Calculated properties

Ge substituting for Ga (site 1 of 4) in Ga4Te2SeS (P3m1) (1 in 16) was studied in PBE+D3(BJ), where its energy of substitution equals 1.09 eV.
Within r2SCAN+D3(BJ)-ATM, oxygen incorporated on the nitrogen sublattice (next to 6 Zr) in Hf3Zr4N7 (P-1, No. 2) (1 of 14 replaced) (remark: doubtful: it includes the strain energy of another functional's geometry) is found to have an energy of substitution of -1.33 eV.
Zn substituting for Co in Co (Fm-3m) (1 in 27) was studied in SevenNet-l3i5 (machine-learned potential), where its energy of substitution equals -0.34 eV.
Niobium incorporated on the titanium sublattice (site 3 of 3) in ordered Zr0.25Ti0.75O2 (Pm, No. 6) (1 of 6 replaced) was studied in DFT-PBE (remark: doubtful: it includes the strain energy of another functional's geometry), where its energy of substitution equals 1.75 eV.
B substituting for C (site 6 of 6) in MoSi5C6 (Cm) (1 in 18) was studied in DFT-r2SCAN, where its energy of substitution equals 0.40 eV.
P substituting for S in CuS2 (Pa-3) (1 in 16) was studied in PET-OMAD-S (machine-learned potential), where its energy of substitution equals 0.28 eV.
Within DFT-PBEsol, lead incorporated on the bismuth sublattice in Ag3Bi (Pm-3m, No. 221) (1 of 8 replaced) (remark: doubtful: it includes the strain energy of another functional's geometry) is found to have an energy of substitution of 0.10 eV.
Within DFT-PBEsol, Si substituting for Ga in zinc-blende GaSb (F-43m) (1 in 16) (remark: doubtful) is found to have an energy of substitution of 0.89 eV.
Cd substituting for Ag in LiAgTa2O6 (R3) (1 in 4) was studied in DFT-PBE (remark: doubtful: it includes the strain energy of another functional's geometry), where its energy of substitution equals -0.26 eV.
Within MACE-MPA-0+D3(BJ) (machine-learned potential), arsenic incorporated on the sulfur sublattice (site 1 of 2) in ordered InSe0.5S0.5 (R3m, No. 160) (1 of 8 replaced) is found to have an energy of substitution of 1.45 eV.
Lead incorporated on the aluminum sublattice in TiNb4AlC2 (P-6m2, No. 187) (1 of 4 replaced) was studied in DFT (LDA) (remark: doubtful: it includes the strain energy of another functional's geometry), where its energy of substitution equals 1.02 eV.
Within SevenNet-l3i5 (machine-learned potential), thallium incorporated on the cadmium sublattice in PbCdSSe (P3m1, No. 156) (1 of 9 replaced) (remark: doubtful: it includes the strain energy of another functional's geometry) is found to have an energy of substitution of 0.78 eV.
Indium incorporated on the molybdenum sublattice (site 1 of 2) in delta-MoN (P63mc, No. 186) (1 of 16 replaced) was studied in PET-OMAD-S (machine-learned potential), where its energy of substitution equals 3.70 eV.
Aluminum incorporated on the manganese sublattice in H4FeMnO4 (P2/m, No. 10) (1 of 4 replaced) was studied in DFT (LDA) (remark: not the ground state; doubtful: it includes the strain energy of another functional's geometry), where its energy of substitution equals -3.79 eV.
Within DFT-PBEsol, F substituting for O (site 1 of 3) in GeSi3O8 (Cmmm) (1 in 16) is found to have an energy of substitution of 2.70 eV.
Within DFT-r2SCAN, iron incorporated on the copper sublattice in Al2Cu (P-3m1, No. 164) (1 of 9 replaced) is found to have an energy of substitution of 0.22 eV.
Within PET-OMat-S (machine-learned potential), aluminum incorporated on the tin sublattice (site 2 of 2) in Sn2SiGe3 (P3m1, No. 156) (1 of 8 replaced) is found to have an energy of substitution of -0.04 eV.
Within PET-OMAD-S (machine-learned potential), Cu substituting for Ir in HfIr3 (Pm-3m) (1 in 24) is found to have an energy of substitution of 0.58 eV.
Nitrogen incorporated on the oxygen sublattice in InCu3O2 (R-3m, No. 166) (1 of 8 replaced) was studied in SevenNet-0 (machine-learned potential), where its energy of substitution equals 2.75 eV.
Mercury incorporated on the indium sublattice in a sheet of ordered In0.25Ga0.75Se (1 of 4 replaced) was studied in DFT-PBE, where its energy of substitution equals 1.41 eV.
Within DFT-PBE, titanium incorporated on the scandium sublattice (site 1 of 3) in YSc2N3 (C2/m, No. 12) (1 of 8 replaced) is found to have an energy of substitution of 0.43 eV.
Within PET-OMAD-S (machine-learned potential), tin incorporated on the antimony sublattice in ullmannite-type PdSbS (P213, No. 198) (1 of 8 replaced) is found to have an energy of substitution of -0.42 eV.
Bismuth incorporated on the lanthanum sublattice in KLaTi2O6 (Amm2, No. 38) (1 of 4 replaced) was studied in vdW-DF-cx (remark: doubtful: it includes the strain energy of another functional's geometry), where its energy of substitution equals 6.89 eV.
Within SevenNet-l3i5 (machine-learned potential), gold incorporated on the cobalt sublattice (site 4 of 4) in ordered CoGe0.125Si0.875 (R3, No. 146) (1 of 16 replaced) is found to have an energy of substitution of 2.81 eV.